According to transition-state theory on optB88-vdW//r2SCAN+rVV10, the reaction CH3O3S* → CH3O2S* + O* at a full inhibitor layer of methanesulfonic acid (bound by MeSO3H → CH3SO3* + ½ H2; 5.4 per nm²) on clean Cu(111) (1.48 nm² supercell) (remark: r2SCAN+rVV10 missed its lab check on layers' densities and losses; other bonds change too; the initial surface has a lower form) has a forward activation energy from the Arrhenius equation at 250 °C of 1.42 eV, a log10 of the forward rate constant in s⁻¹ at 250 °C of -0.3 and a log10 of the one-way (forward) rate per site in s⁻¹ at 250 °C, with no reverse reaction of -0.3.

According to r2SCAN+rVV10, hexafluorobutadiene adsorbed on hydroxylated monoclinic HfO2(-111), with 2.3 terminal OH, 2.3 bridging OH and 2.3 H2O per nm² (coverage 0.76 × 10¹⁴ cm⁻², molecular state) (remark: at best metastable, as a reacted form is lower in r2SCAN+rVV10) has a minimum F-Hf distance between adsorbate F and surface Hf of 2.61 angstrom and a largest Δd(C-F) on adsorption of 0.029 angstrom.

According to unimolecular rate theory on PBE0-D3(BJ), gaseous Al(hfac)Cl2 (10 Pa in 100 Pa of N2, hfac: hexafluoroacetylacetonate) (remark: the same calculation in ωB97M-V missed its lab check on main-group rates; faster routes may be missing) has an upper bound on the total one-step unimolecular decomposition rate constant, as log10(k/s⁻¹), at 100 °C of -32.5, an upper bound on the total one-step unimolecular decomposition rate constant, as log10(k/s⁻¹), at 200 °C of -21.3, an upper bound on the total one-step unimolecular decomposition rate constant, as log10(k/s⁻¹), at 300 °C of -14.0, an upper bound on the total one-step unimolecular decomposition rate constant, as log10(k/s⁻¹), at 400 °C of -8.9 and a lower-limit temperature for total one-step unimolecular decomposition at 0.01 s⁻¹ of 610 °C.

According to rev-vdW-DF2, the reaction CH3Cl* → CH3* + Cl* on Al-terminated θ-CuAl2(001) (remark: not checked against measurements) has a surface reaction energy ΔE, each adsorbate in its own cell of -1.96 eV.

At the LAK on r2SCAN geometries level, the 36 In atoms in a-In–Ga–Zn–O with cation ratio In:Ga:Zn = 2:1:1 (pristine, quenched model 3) (remark: such values missed their lab check, which had only other elements; a learned potential made the glass) shows a mean absolute ¹¹⁵In quadrupolar coupling constant C_Q over all sites of 199 MHz, a mean abs(C_Q) of ¹¹⁵In (15 sites, In–O CN = 5) of 210 MHz and a mean abs(C_Q) of ¹¹⁵In (20 sites, In–O CN = 6) of 187 MHz.

At the RPBE ΔSCF on r2SCAN+rVV10 geometries level, a Cl atom (in Cl2Sn; bonded to Sn, and to 2 Ni of the surface) of reacted SnCl4 (split into Cl2Sn (on Ni and Si) and 2 × Cl (on Si)) on bare (010) surface of NiSi (space group Pnma, b < a and b < c) (coverage 0.89 × 10¹⁴ cm⁻²) (remark: its lab check passed, but had no case like this; the thin slab distorts; the surface is metastable, as it has a lower form; other products may be lower) shows a Cl 2p3/2 binding energy (referenced to the Fermi level, calibrated to one measured line) of 198.27 eV.

At the scalar-relativistic CCSD(T) level, a pair of neutral S and In atoms in vacuum (lowest potential curve found, separated-atom asymptote set to zero) (remark: not checked against measurements) shows an interaction energy at a separation of 1.3 Å of 32.78 eV, an interaction energy at a separation of 1.4 Å of 20.79 eV, an interaction energy at a separation of 1.5 Å of 12.48 eV, an interaction energy at a separation of 1.6 Å of 6.759 eV, an interaction energy at a separation of 1.8 Å of 0.331 eV and an interaction energy at a separation of 2 Å of -2.254 eV.

According to r2SCAN+rVV10, a free-standing (111) slab of monoclinic (P21/c) ZrO2 with 8 cation layers (4 O per face in a 49 Å² surface unit cell, each replaced with 2 F) (remark: not checked against measurements) has a cation Bader charge averaged over cation layer 1 on both sides (layer 1 = outermost) of 2.76 e, a cation Bader charge averaged over cation layer 2 on both sides (layer 1 = outermost) of 2.67 e, a cation Bader charge averaged over cation layer 3 on both sides (layer 1 = outermost) of 2.67 e and a cation Bader charge averaged over cation layer 4 on both sides (layer 1 = outermost) of 2.67 e.

According to r2SCAN + T-matrix and Boltzmann transport, substitutional chlorine (ClC) in cubic diamond (C) (q = +2, 1 unpaired spin, defect density 1e20 cm⁻³, without phonon-carrier scattering) (remark: this method missed its lab check on dopants that give free carriers; leaves out scattering by the defect's spin or reorientation) has a relative reduction in κph (300 K) of 77 % and a defect contribution to the thermal resistivity at 300 K of 1.4 m K/kW.

At the r2SCAN level, a silicon-for-hafnium substitution complexed with the oxygen self-interstitial (Si_Hf–O_i) in HfZrO4 [Pc] (0 charge state, polar o-phase, Hf and Zr ordered on alternate (001) planes) shows a q_Bader(O) for one atom 2.7 Å from the defect center of -1.44 e, a q_Bader(O) for one atom 3.1 Å from the defect center of -1.30 e, a q_Bader(O) for one atom 3.3 Å from the defect center of -1.31 e, a q_Bader(O) for one atom 3.4 Å from the defect center of -1.32 e, an avg. Bader charge (2 Zr sites, 3.5 Å from defect center) of 2.67 e and an avg. Bader charge (2 Hf sites, 3.6 Å from defect center) of 2.65 e.

According to r2SCAN, Ti segregant at the Al-terminated Cu(111)/α-Al2O3(0001) coincidence interface (ground-state solute site, one solute per 0.72 nm² of interface, lattice-matched at 13:4 surface cells with a 13.9° twist, Al2O3 strained by -4.2% and -4.2%) (remark: an idealized interface, with no sites tried inside the Al2O3) has a distance from the Ti solute to the nearest O atom of 1.91 angstrom, a distance from the Ti solute to the nearest Cu atom of 2.37 angstrom, a Bader charge of the Ti solute of 1.75 e, a Hirshfeld magnetic moment of the Ti solute of 0.50 Bohr magnetons and a Voronoi volume of the Ti solute of 11.7 Å³.

According to r2SCAN+rVV10, the reaction Mo(CO)6 → Mo(CO)5* + CO* at a full inhibitor layer of N,N-dimethylaniline (bound by PhNMe2 → C8H10N* + ½ H2; 2.0 per nm²) on clean W(110) (1.48 nm² supercell) has a Bader charge of the reacting Mo atom at the transition state of 1.45 e and a Bader charge of the reacting C atom at the transition state of 0.74 e.

According to LAK on r2SCAN geometries, an O atom (neighbours Ga at 1.81 Å (which has 4 O), Zn at 2.03 Å (4 O), In at 2.04 Å (6 O); 2.33 Å from the defect) at interstitial H (charge -1; as H on metal; nearest metals Zn at 1.6 Å, Zn at 2.0 Å, Ga at 2.5 Å, In at 3.2 Å and In at 3.2 Å) in a-In–Ga–Zn–O with cation ratio In:Ga:Zn = 4:2:3 (remark: such values missed their lab check; a learned potential made the glass; usually not the lowest form at this charge) has a ¹⁷O quadrupolar coupling constant C_Q of -3.47 MHz and a quadrupolar asymmetry parameter ηQ of 0.74.

At the PBEsol on rescaled r2SCAN geometries level, interstitial oxygen (O_i) in V [Im-3m] (lowest-energy site, O coordinated by 6 V, O from H2O with H2 released) (remark: the same calculation in r2SCAN missed its lab check on heats of solution; run without spin, though r2SCAN would give the crystal moments) shows an E_sol (no ZPE) of -1.94 eV and a ΔE_sol (with r2SCAN ZPE correction) of -2.14 eV.

At the transition-state theory on r2SCAN+rVV10 (no better than guessing on published processes) level, the initial uptake of tetrakis(dimethylamido)hafnium after the inhibitor butylphosphonic acid (100 Pa; a full layer wherever it stays) on Cu2O(100) (native Cu oxide model, 5.6 bridging OH/nm²) vs. a-HfO2 (6.7 OH/nm²) (precursor partial pressure 10 Pa) (remark: this method missed its lab check on sticking probabilities; first steps on ideal surfaces, not a film's selectivity; one patch of a glass that a learned potential made; this approach missed its lab check on selectivity; uptake on HfO2 is rough; uptake on oxidised Cu may be too low) shows an orders of magnitude in uptake-rate ratio, oxidized Cu over HfO2, at 150 °C of -58.4, an orders of magnitude in uptake-rate ratio, oxidized Cu over HfO2, at 250 °C of -46.8 and an orders of magnitude in uptake-rate ratio, oxidized Cu over HfO2, at 350 °C of -38.9.

At the PBE0-D3(BJ)/SMD//B3LYP-D4 with no outer waters level, the aqueous conversion of [W(OH)3(H2O)3]⁺ (distorted octahedral, triplet) to [W(OH)3(H2O)2]⁺ (trigonal bipyramidal, triplet) (balanced by liquid water) (remark: not checked against measurements) shows a standard Gibbs free energy change at 25 °C of 1.5 kJ mol⁻¹.

According to r2SCAN ΔSCF on r2SCAN+rVV10 geometries, a surface Ru atom (bonded to O and 9 Ru, and to N of the adsorbate; 0.9 Å below the adsorbate-free surface's top heavy atom; one of 2 alike) beside intact adsorbed Ti(NMe2)4 on O-precovered Ru(0001) (0.25 ML, hcp sites, 2×2) (coverage 0.99 × 10¹⁴ cm⁻²) (remark: its lab check passed, but had no case like this) has a Ru 3d5/2 binding energy (referenced to the Fermi level, calibrated to one measured line) of 280.18 eV, a ΔEB(Ru 3d5/2) relative to the substrate line of 0.18 eV, an initial-state part of BE(Ru 3d5/2) − BE(substrate Ru 3d5/2) of 0.18 eV and a Ru 3d5/2 XPS shift due to final-state effects, measured from the substrate's own peak of 0.00 eV.

According to HSE06//r2SCAN+rVV10, an initially bare α-MoO3(010) slab carrying 10.8 adsorbed HF per nm² (1.29 nm² surface cell) (remark: a rebuilt layer, which a real surface needn't reach; the slab may be too thin) has a modification-induced vacuum level shift, measured against the potential deep inside the slab of -0.56 eV.

At the harmonic transition-state theory on rev-vdW-DF2 level, C2H4* → 2 CH2* on Mo(111) (remark: this method missed its lab check on barriers) shows a log10 of the forward rate constant in s⁻¹ at 200 °C of 3.7, a log10 of the forward rate constant in s⁻¹ at 300 °C of 5.4, a log10 of the forward rate constant in s⁻¹ at 400 °C of 6.5, a 300 °C reverse rate constant per site at unit coverages, log10(k/s⁻¹) of 5.5 and a base-10 logarithm of the reactive sticking coefficient at 300 °C of 0.0.

At the r2SCAN+rVV10 level, rearranged fluorinated wurtzite ZnO(10-10) with surface F, after HF adsorption to a coverage of 4.5 nm⁻² (1.34 nm² surface cell) (remark: a rebuilt layer, which a real surface needn't reach) shows a mean Bader charge of added F bonded to 2 Zn of -0.76 e and a mean F-Zn bond length for added F bonded to 2 Zn of 1.954 angstrom.

At the PBEsol level, wurtzite-structure ZnO with 8.33% of its cation sites occupied by Cd (zero stress, single Zn44Cd4O48 SQS, homogeneous polarization switching via the nonpolar h-BN-like phase) (remark: not checked against measurements) shows a barrier height for polarization switching of 117.4 meV per formula unit, an energy difference between the reversed and initial states at fixed dopant positions of 0.0 meV per formula unit and a half of the polarisation reversal 2P_s along the c-axis of 83.6 μC/cm2.

According to transition-state theory on r2SCAN+rVV10, the reaction O-H* + SiMe3(NMe2) → O-SiMe3* + HNMe2 (SiMe3(NMe2) = (dimethylamino)trimethylsilane) on wurtzite CoO(0001) with 5.7 bridging OH per nm² (a model of cobalt's native oxide) (1.40 nm² cell, gas at 10 Pa) (remark: not checked against measurements; with estimated vibrations) has an Arrhenius activation energy for desorption of the gaseous product at 250 °C of 0.39 eV, a log10 of the product desorption prefactor in s⁻¹ (250 °C) of 16.3 and a decadic logarithm of the rate constant for release of the gaseous product from the surface in s⁻¹ at 250 °C of 12.5.

According to PBE0-D3(BJ)//ωB97X-D3(BJ), the gas-phase protolysis Ir(acac)(CO)2 + HCOOH → Ir(HCOO)(CO)2 + Hacac (Hacac: acetylacetone (enol), acac: acetylacetonate) (remark: the same calculation in ωB97M-V missed its lab check on activation energies; the saddle lies below the separated products; a lower saddle may exist) has a ΔH‡(298 K) relative to separated reactants on the singlet surface of 26.1 kJ mol⁻¹.

According to rev-vdW-DF2, the reaction CCHCHC(CH)CHC* + O* → CCHCHC(C)CHC* + OH* on Rh(111) has a carbon-hydrogen distance in the activated complex (bond being broken) of 1.41 angstrom, a r(H···O) of the newly forming bond in the transition structure of 1.28 angstrom, a ν_imag of the transition state (magnitude, slab frozen) of 1698 cm-1, a net Bader charge on the adsorbate in the activated complex of -1.42 e and a ΔE_ZPE‡ for the forward reaction of -0.16 eV.